Calculated properties

crystal	case	functional	remark	effective correlation energy U for defect charge q = +1 [eV]
O vacancy near the interface of SiO$_{2}$ on Si$_{0.75}$Ge$_{0.25}$(110) strained to Si	interface 2, depth 4.7 Å into a-SiO$_{2}$, 2 silicon neighbors	HISS	one site in one model; the same calculation in HSE06 missed its lab check	-3.16